Computed values

Formula, Case, Theory, Remark, Result
"thermal ALD of RuAl on Al/Ru-terminated RuAl(110) from Ru(acac)3, then AlH3(N(CH3)3)", "doses: 10 Pa for 2 s then 100 Pa for 10 s, with 5 s purges, acac: acetylacetonate", a mean-field microkinetic model on optB88-vdW//rev-vdW-DF2 (worse than guessing on published processes), "this model missed its lab check; the precursor already loosens a ligand as it lands; the model has no sink for the precursor's carbon, so any that stays limits growth; the cycles deposit an excess of the co-reactant's metal, with solid Al2O3 favoured; the co-reactant alone keeps depositing its own metal", net Al growth per cycle (100 °C) 4.6e+06 atoms/nm²; net Ru growth per cycle (100 °C) 0.00 atoms/nm²; net Al growth per cycle (200 °C) 1.3e+07 atoms/nm²; net Ru growth per cycle (200 °C) 0.013 atoms/nm²
"thermal ALD of ZrAl3 on Al-terminated D023-ZrAl3(110) from ZrBr4, then Al(N(CH3)2)3, then H2", "doses: 10 Pa for 2 s then 100 Pa for 10 s then 100 Pa for 10 s, with 5 s purges", a mean-field microkinetic model on r2SCAN+rVV10//rev-vdW-DF2 (worse than guessing on published processes), "this model missed its lab check; saturation is unsure, as dense layers rebuild the surface; no growth of ZrAl3, with solid AlN favoured; that may be false, as this functional puts deposition too far uphill", net Al growth per cycle (100 °C) 0.00 atoms/nm²; net Zr growth per cycle (100 °C) 0.00 atoms/nm²
"thermal ALD of TiAl on Al-terminated γ-TiAl(110) from TiCpCl3, then Al(CH3CH(CH2)CH3)3", "doses: 10 Pa for 2 s then 100 Pa for 10 s, with 5 s purges", a mean-field microkinetic model on r2SCAN+rVV10//rev-vdW-DF2 (worse than guessing on published processes), "this model missed its lab check; the model has no sink for the precursor's carbon, so any that stays limits growth; saturation is unsure, as dense layers rebuild the surface; the slab's lower magnetic state isn't used; no growth of TiAl, with solid TiC favoured; that may be false, as this functional puts deposition too far uphill; not yet steady", net Al growth per cycle (400 °C) 0.00 atoms/nm²; net Ti growth per cycle (400 °C) 0.00 atoms/nm²
"thermal ALD of CuAl on Al/Cu-terminated η2-CuAl(001) (axes b < c < a) from [CuCl]3, then AlH3(N(CH3)3)", "doses: 10 Pa for 2 s then 100 Pa for 10 s, with 5 s purges", a mean-field microkinetic model on RPBE//rev-vdW-DF2 (worse than guessing on published processes), "this model missed its lab check; growth may be false or begin too cold, as the functionals may put it too far downhill; growth from the precursor alone may be false; saturation is unsure, as dense layers rebuild the surface; unlimited, CVD-like growth from an endless supply of gas, off the film's composition; the amount may depend on the film's assumed reach; the co-reactant alone keeps depositing its own metal", net Al growth per cycle (400 °C) 3.8e+06 atoms/nm²; net Cu growth per cycle (400 °C) 69 atoms/nm²
"thermal ALD of Ni2Al3 on Al-terminated Ni2Al3(10-11) from Ni(dmap)2, then Al(CH3CH(CH2)CH3)3", "doses: 10 Pa for 2 s then 100 Pa for 10 s, with 5 s purges, dmap: 1-dimethylamino-2-propoxide", a mean-field microkinetic model on RPBE//rev-vdW-DF2 (worse than guessing on published processes), "this model missed its lab check; growth from the precursor alone may be false; the precursor already loosens a ligand as it lands; the model has no sink for the precursor's carbon, so any that stays limits growth; saturation is unsure, as dense layers rebuild the surface; unlimited, CVD-like growth from an endless supply of gas, off the film's composition, with solid C favoured", net Al growth per cycle (200 °C) 0.00 atoms/nm²; net Ni growth per cycle (200 °C) 0.46 atoms/nm²; net Al growth per cycle (300 °C) 0.0058 atoms/nm²; net Ni growth per cycle (300 °C) 16 atoms/nm²; net Al growth per cycle (400 °C) 0.018 atoms/nm²; net Ni growth per cycle (400 °C) 1100 atoms/nm²
"thermal ALD of CuAl2 on Al/Cu-terminated θ-CuAl2(101) from [Cu(iPr-amd)]2, then Al(CH3CH(CH2)CH3)3", "doses: 10 Pa for 2 s then 100 Pa for 10 s, with 5 s purges, iPr-amd: N,N'-diisopropylacetamidinate", a mean-field microkinetic model on RPBE//rev-vdW-DF2 (worse than guessing on published processes), "this model missed its lab check; growth from the precursor alone may be false; the precursor already loosens a ligand as it lands; the model has no sink for the precursor's carbon, so any that stays limits growth; saturation is unsure, as dense layers rebuild the surface; unlimited, CVD-like growth from an endless supply of gas, off the film's composition, with solid AlN favoured; not yet steady", net Al growth per cycle (400 °C) 0.00 atoms/nm²; net Cu growth per cycle (400 °C) 0.29 atoms/nm²
"thermal ALD of NiAl on Al/Ni-terminated NiAl(110) from Ni(dmap)2, then Al(CH3)3", "doses: 10 Pa for 2 s then 100 Pa for 10 s, with 5 s purges, dmap: 1-dimethylamino-2-propoxide", a mean-field microkinetic model on rev-vdW-DF2 (worse than guessing on published processes), "this model missed its lab check; growth from the precursor alone may be false; the model has no sink for the precursor's carbon, so any that stays limits growth; no growth of NiAl, with solid C favoured; that may be false, as this functional puts deposition too far uphill", net Al growth per cycle (100 °C) 0.00 atoms/nm²; net Ni growth per cycle (100 °C) 0.0095 atoms/nm²
"thermal ALD of RhAl on Al/Rh-terminated RhAl(110) from Rh(CH2CHCH2)(CO)2, then AlH3(N(CH3)3)", "doses: 10 Pa for 2 s then 100 Pa for 10 s, with 5 s purges", a mean-field microkinetic model on RPBE//rev-vdW-DF2 (worse than guessing on published processes), "this model missed its lab check; the model has no sink for the precursor's carbon, so any that stays limits growth; the cycles deposit an excess of the co-reactant's metal, off the film's composition, with solid C favoured; the amount may depend on the film's assumed reach; the co-reactant alone keeps depositing its own metal; not yet steady", net Al growth per cycle (300 °C) 1.4e+06 atoms/nm²; net Rh growth per cycle (300 °C) 3.4 atoms/nm²
"thermal ALD of IrAl on Al/Ir-terminated IrAl(110) from IrCp(CO)2, then Al(CH3)3", "doses: 10 Pa for 2 s then 100 Pa for 10 s, with 5 s purges", a mean-field microkinetic model on rev-vdW-DF2 (worse than guessing on published processes), "this model missed its lab check; the model has no sink for the precursor's carbon, so any that stays limits growth; no growth of IrAl; that may be false, as this functional puts deposition too far uphill", net Al growth per cycle (100 °C) 0.00 atoms/nm²; net Ir growth per cycle (100 °C) 0.00 atoms/nm²
"Al₃Ti-on-Al₃Ti(110) thermal ALD (Al termination, Ti(CH₃CH(CH₃)O)4 first, Al(CH₃)₃ second, H₂ third)", "doses: 10 Pa for 2 s then 100 Pa for 10 s then 100 Pa for 10 s, with 5 s purges", a mean-field microkinetic model on rev-vdW-DF2 (worse than guessing on published processes), "this model missed its lab check; the model has no sink for the precursor's carbon, so any that stays limits growth; saturation is unsure, as dense layers rebuild the surface; no growth of Al3Ti, with solid TiC favoured; that may be false, as this functional puts deposition too far uphill", net Al growth per cycle (200 °C) 0.026 atoms/nm²; net Ti growth per cycle (200 °C) 0.011 atoms/nm²